First-principles data

cubic perovskite CsCdF3 (space group Pm-3m), +2% biaxial strain in the (001) plane / rSCAN / energy difference ΔE with respect to the unstrained lattice 4.327 meV per atom / average of the two in-plane principal stresses (tension taken as positive) 2.356 GPa
B2 PdCu (space group Pm-3m), -1.2% biaxial strain in the (001) plane / MEAM (force field) / energy difference ΔE with respect to the unstrained lattice 0.370 meV per atom / average of the two in-plane principal stresses (tension taken as positive) -0.347 GPa
zinc-blende AlAs, -3.6% axial strain along [110] at fixed cross-section / GFN1-xTB (tight binding) / energy difference ΔE with respect to the unstrained lattice 10.68 meV per atom / uniaxial stress (tension positive) -4.516 GPa
wurtzite SiC, +4.5% (10-10) biaxial strain / Tersoff (force field) / energy difference ΔE with respect to the unstrained lattice 65.31 meV per atom / average of the two in-plane principal stresses (tension taken as positive) 20.85 GPa
stishovite (SiO2) (space group P42/mnm), -3.6% uniaxial strain along [110] / non-SCC DFTB (tight binding) / energy difference ΔE with respect to the unstrained lattice 21.65 meV per atom / uniaxial stress (tension positive) -26.94 GPa
antifluorite Li₂O, -2% (001) biaxial strain / PET-OMAD-S (machine-learned potential) / energy difference ΔE with respect to the unstrained lattice 4.531 meV per atom / average of the two in-plane principal stresses (tension taken as positive) -4.751 GPa
zinc-blende CdTe, +1.5% (001) biaxial strain / GGA-PBEsol / energy difference ΔE with respect to the unstrained lattice 1.684 meV per atom / average of the two in-plane principal stresses (tension taken as positive) 0.581 GPa
AlB2N2P (space group I-4m2), -1.2% biaxial strain in the (001) plane / PET-MAD-S 1.6 (machine-learned potential) / energy difference ΔE with respect to the unstrained lattice 3.213 meV per atom / average of the two in-plane principal stresses (tension taken as positive) -4.636 GPa
BN (space group F-43m, no. 216), +3% axial strain along [110] at fixed cross-section / GGA-PBEsol / energy difference ΔE with respect to the unstrained lattice 14.40 meV per atom / uniaxial stress (tension positive) 25.57 GPa
brucite MgH₂O₂, shear strain of +2.4% between the [11-20] and [1-100] directions / PET-MAD-S 1.6+D3(BJ) (machine-learned potential) / energy difference ΔE with respect to the unstrained lattice 0.862 meV per atom / stress in shear 1.506 GPa
fcc La (space group Fm-3m, no. 225), ε_biax = +2% in the (001) plane, all other strains zero / GGA-PBE (remark: doubtful) / energy difference ΔE with respect to the unstrained lattice 4.499 meV per atom
ordered In₀.₅Ga₀.₅N (space group P3m1, no. 156), +2.4% (0001) biaxial strain / GGA-PBE / energy difference ΔE with respect to the unstrained lattice 13.12 meV per atom / average of the two in-plane principal stresses (tension taken as positive) 6.353 GPa / reciprocal of the direction-averaged inverse hole effective mass 0.141 m_0
α-GaN, -3% uniaxial strain parallel to [0001] / AM05 / energy difference ΔE with respect to the unstrained lattice 10.82 meV per atom / uniaxial stress (tension positive) -10.16 GPa
rock-salt TiN, +3.6% uniaxial strain parallel to [001] / MACE-MPA-0 (machine-learned potential) / energy difference ΔE with respect to the unstrained lattice 17.08 meV per atom / uniaxial stress (tension positive) 14.90 GPa
half-Heusler SnNiHf, ε_biax = +3.6% in the (001) plane, all other strains zero / GGA-PBEsol / energy difference ΔE with respect to the unstrained lattice 45.43 meV per atom / average of the two in-plane principal stresses (tension taken as positive) 10.20 GPa
half-Heusler NiYSb, +1.5% uniaxial strain parallel to [001] / GGA-PBEsol / energy difference ΔE with respect to the unstrained lattice 2.544 meV per atom / uniaxial stress (tension positive) 2.690 GPa
LiPN₂ (space group I-42d, no. 122), +2% uniaxial strain parallel to [100] / AM05 / energy difference ΔE with respect to the unstrained lattice 2.064 meV per atom / uniaxial stress (tension positive) 3.835 GPa
rock-salt SrSe, -2.4% axial strain along [110] at fixed cross-section / MACE-MPA-0 (machine-learned potential) / energy difference ΔE with respect to the unstrained lattice 4.672 meV per atom / uniaxial stress (tension positive) -2.042 GPa
MgO (space group Fm-3m), +4.5% shear strain between [001] and [110] / PBE+D4 / energy difference ΔE with respect to the unstrained lattice 8.739 meV per atom / stress in shear 6.632 GPa
rock-salt ScAs (space group Fm-3m, no. 225), -1% (001) biaxial strain / PET-OMAD-S (machine-learned potential) / energy difference ΔE with respect to the unstrained lattice 2.910 meV per atom / average of the two in-plane principal stresses (tension taken as positive) -2.416 GPa
4H-Ag, -1.5% (0001) biaxial strain / GGA-PBE (remark: doubtful) / energy difference ΔE with respect to the unstrained lattice 4.180 meV per atom
fcc Au, -1.5% (110) biaxial strain / BLYP (remark: doubtful) / energy difference ΔE with respect to the unstrained lattice 0.256 meV per atom
NaNCO (space group R3m, no. 160), ε_biax = +2% in the (11-20) plane, all other strains zero / AM05 / energy difference ΔE with respect to the unstrained lattice 1.761 meV per atom / average of the two in-plane principal stresses (tension taken as positive) 1.262 GPa
MgGeN₂ (space group P3m1, no. 156), -1.5% (0001) biaxial strain / r²SCAN / energy difference ΔE with respect to the unstrained lattice 6.304 meV per atom / average of the two in-plane principal stresses (tension taken as positive) -5.550 GPa
ordered Sc₀.₅Al₀.₅N (space group P-4m2, no. 115), -0.8% (001) biaxial strain / PET-MAD-S 1.6+D3(BJ) (machine-learned potential) / energy difference ΔE with respect to the unstrained lattice 0.941 meV per atom / average of the two in-plane principal stresses (tension taken as positive) -1.564 GPa
layered LiCoO2 (space group R-3m), +2.4% biaxial strain in the (0001) plane, other dimensions held / PET-OMat-S (machine-learned potential) / energy difference ΔE with respect to the unstrained lattice 11.90 meV per atom / average of the two in-plane principal stresses (tension taken as positive) 9.389 GPa
MgZnO2 (space group P3m1), +1.5% uniaxial strain along [0001] / GGA-PBEsol / energy difference ΔE with respect to the unstrained lattice 0.890 meV per atom / uniaxial stress (tension positive) 1.792 GPa
ZnBeSeTe (space group R3m, no. 160), ε_biax = -3% in the (0001) plane, all other strains zero / PET-MAD-S 1.6 (machine-learned potential) / energy difference ΔE with respect to the unstrained lattice 19.28 meV per atom / average of the two in-plane principal stresses (tension taken as positive) -4.897 GPa
PtS (space group P4₂/mmc, no. 131), -2.25% uniaxial strain parallel to [001] / GGA-PBE / energy difference ΔE with respect to the unstrained lattice 5.525 meV per atom / uniaxial stress (tension positive) -4.106 GPa
HgBaO₂ (space group R-3m, no. 166), -0.5% (0001) biaxial strain / LDA / energy difference ΔE with respect to the unstrained lattice 0.244 meV per atom / average of the two in-plane principal stresses (tension taken as positive) -0.363 GPa
marcasite-type FeSe₂, ε_biax = +2.4% in the (100) plane, all other strains zero / PET-MAD-S 1.6 (machine-learned potential) / energy difference ΔE with respect to the unstrained lattice 16.63 meV per atom / average of the two in-plane principal stresses (tension taken as positive) 6.249 GPa
CsCl-type RuTi, +2% (110) biaxial strain / PET-OMat-S (machine-learned potential) / energy difference ΔE with respect to the unstrained lattice 12.67 meV per atom / average of the two in-plane principal stresses (tension taken as positive) 6.677 GPa